Simulation summary

Calculations on a (11-20)-oriented surface of Y3Sb2S [#164] (12.5 Å film) with HSE (remark: doubtful: it includes the strain energy of another functional's geometry) yield a surface energy γ of 1.01 J/m^2.